Calculated properties

Crystal	System	Method	Remark	Length of the breaking Mo-N bond in the transition state [Å]	Bader charge on the adsorbate in the transition state (net) [e]	ZPE correction to the forward barrier [eV]
Mo((CH3)3CN)2(N(CH3)2)2* dissociating to Mo((CH3)3CN)2(N(CH3)2)* + N(CH3)2* on Mo(321) with θ(H) = 7.8 nm⁻²	in-plane cell area 1.67 nm²	rev-vdW-DF2	the barrier may be far too high, as the path may not begin at the reactant's lowest pose; the saddle has no imaginary mode on a rigid slab	3.06	-1.88	-0.01